Q: What does DD-PBE0 on HSE06 geometries give for a Mn substitutional in c-elemental silicon (charge -1, spin 2, about Cs symmetry, nucleus: Si with 4 Si at 2.33 to 2.36 Å, 3.94 Å from the atom with the most spin) (remark: may be spin-contaminated; the isotropic part lacks core polarization)?
A: The isotropic ²⁹Si hyperfine coupling a is -6.38 MHz and the axial ²⁹Si hyperfine coupling b (A∥ = a + 2b) is -0.69 MHz.

Q: What does HSE06 give for interstitial F next to C replacing O in α-quartz silicon dioxide (charge 0, spin 1/2, about C1 symmetry, nucleus: Si with 3 O at 1.61 Å and 1 C at 1.82 Å, 1.82 Å from the atom with the most spin, mean of 2 alike) (remark: the isotropic part lacks core polarization)?
A: The isotropic ²⁹Si hyperfine coupling a is 48.7 MHz and the axial ²⁹Si hyperfine coupling b (A∥ = a + 2b) is -2.05 MHz.

Task: estimate the PBEsol on HSE06 geometries result for a vacancy on the C sublattice next to a vacancy on the C sublattice in 3C-carborundum (space group F-43m, No. 216) (3C polytype, charge +1, spin 1/2, about Cs symmetry, nucleus: Si with 4 C at 1.88 to 1.89 Å, 3.05 Å from the atom with the most spin, mean of 2 alike) (remark: the isotropic part lacks core polarization).
Answer: isotropic ²⁹Si hyperfine coupling a -13.2 MHz and axial ²⁹Si hyperfine coupling b (A∥ = a + 2b) -1.98 MHz

Q: What does PBEsol on HSE06 geometries give for a vacancy on the Si sublattice in β-trisilicon tetranitride (space group P6₃/m, No. 176) (charge 0, spin 1, about Cs symmetry, nucleus: Si with 4 N at 1.70 to 1.74 Å, 1.7 Å from the atom with the most spin, mean of 2 alike) (remark: the isotropic part lacks core polarization)?
A: The isotropic ²⁹Si hyperfine coupling a is 10.7 MHz and the axial ²⁹Si hyperfine coupling b (A∥ = a + 2b) is -0.53 MHz.

Task: estimate the HSE06 result for a vacancy on the O sublattice next to a N-on-O antisite defect in sinoite (disilicon dinitride oxide) (charge 0, spin 1/2, about Cs symmetry, nucleus: Si with 1 O at 1.62 Å and 3 N at 1.72 to 1.73 Å, 3.85 Å from the atom with the most spin, mean of 2 alike) (remark: the isotropic part lacks core polarization).
Answer: isotropic ²⁹Si hyperfine coupling a 1.31 MHz and axial ²⁹Si hyperfine coupling b (A∥ = a + 2b) -0.30 MHz

Q: What does HSE06 give for a vacancy on the Si sublattice next to a vacancy on the Ge sublattice in zinc-blende SiGe (an ordered alloy, charge -2, spin 1, about Cs symmetry, nucleus: Si with 4 Ge at 2.40 to 2.42 Å, 2.42 Å from the atom with the most spin, mean of 2 alike) (remark: the isotropic part lacks core polarization)?
A: The isotropic ²⁹Si hyperfine coupling a is -10.9 MHz and the axial ²⁹Si hyperfine coupling b (A∥ = a + 2b) is -2.62 MHz.